First-principles data

PBEsol+SOC predicts that CoRhBaP2 [I-4m2] (on the lattice of BaRhCoAs2) has a density of electronic states g(E) within roughly 0.2 eV on either side of the Fermi level of 0.761 states/eV per atom, a highest spin moment of any atom of 0.544 Bohr magnetons and a largest single-atom μ_orb (magnitude) of 0.010 Bohr magnetons.
r²SCAN0 predicts that SrNi2F6 [P-31m] has a cell volume per atom of 13.7 A^3/atom.
WC predicts that Bi2CaSrLi2 [P-3m1] has a computed VBM–CBM gap of 0.33 eV.
LDA predicts that ordered AlSb0.6As0.4 [Cm] has an E_f of -0.30 eV/atom.
PBEsol predicts that RuMn4Ta [F-43m] has a cell volume per atom of 12.0 A^3/atom.
MACE-MPA-0+D3(BJ) (machine-learned potential) predicts that BeS [R-3m] has a frequency of the highest optical mode at Γ in the computed cell of 643.3 cm-1.
GFN1-xTB (tight binding) gives ZnBe3Se4 [P-43m] a minimum optical phonon frequency ω_min at the Γ point (imaginary modes negative) of 112.0 cm-1.
PBEsol gives AgBaGe [P-6m2] (remark: doubtful: two programs disagree under PBEsol) a phonon-limited in-plane resistivity ρ_ab at room temperature of 60.75 μΩ-cm, a c-axis ρ_e-ph at room temperature of 202.0 μΩ-cm and an electron-phonon mass enhancement parameter λ of 0.986.
MACE-MPA-0 (machine-learned potential) predicts that Zn5S2Se2Te [R3m] (+1.5% biaxial strain in the (10-10) plane) has an E(ε) − E(0) of 3.286 meV atom⁻¹ and an average in-plane stress (σ_xx + σ_yy)/2 (tensile > 0) of 1.481 GPa.
PBEsol predicts that CuCdZr [P-6m2] has a Debye temperature from elastic constants of 296.9 K.
PET-MAD-S 1.6 (machine-learned potential) predicts that TlSiP [R3m] has an E_f of 0.15 eV/atom.
HSE06 predicts that HgZnSSe [R3m] (-1.5% biaxial strain in the (0001) plane) has a computed VBM–CBM gap of 0.60 eV.
PBEsol gives Ti3WC4 [Amm2] a cell volume per atom of 12.8 A^3/atom.
r2SCAN gives TaRbF6 [Fm-3m] a cell volume per atom of 26.3 A^3/atom.
r²SCANh gives Sn2F3Br [Cmcm] a computed minimum vertical band gap of 3.487 eV.
PBEsol predicts that Rb3SbSe4 [I-43m] (remark: without LO-TO splitting) has a highest optical phonon frequency at Γ of 237 cm-1.
HSE06+D3(BJ) predicts that AlTe [R3m] has a computed VBM–CBM gap of 1.48 eV.
PBEsol predicts that AlNb [Fd-3m] (on the lattice of WAl) (remark: doubtful) has an average v_F of 4.069 10⁵ m/s.
In the lab, SiO2 (amorphous) shows a bulk modulus of 36.5 GPa (isothermal). PET-OMAD-S (machine-learned potential) predicts that SiO2 [I4_1/amd] has a bulk modulus B of 230 GPa.
SevenNet-l3i5 (machine-learned potential) gives Ga2AgLiS4 [I-42m] (+2.4% biaxial strain in the (001) plane) a cell volume per atom of 21.5 A^3/atom.
PET-OMat-S (machine-learned potential) predicts that ZnHg2SSe2 [Cmc21] has an E_f of -0.36 eV/atom.
HISS+SOC gives SnInMg2Sr [I4mm] (+1.8% shear strain between [110] and [001]) a density of electronic states g(E) within roughly 0.2 eV on either side of the Fermi level of 0.204 states/eV per atom, an E(ε) − E(0) of 1.019 meV atom⁻¹ and a shear stress τ of 0.645 GPa.
r²SCAN+SOC predicts that CuBa [Cmcm] (remark: doubtful: it relaxed to a cell whose proportions differ from the given one's by over 8%) has a density of electronic states g(E) within roughly 0.2 eV on either side of the Fermi level of 0.694 states/eV per atom and an average v_F of 3.672 10⁵ m/s.
PBEsol predicts that AuKRbAs [Ama2] (at 1.5 GPa) (remark: doubtful) has a relative permittivity ε_r (electronic contribution, averaged over directions) of 7.746 and a polarization-averaged long-wavelength refractive index of 2.783.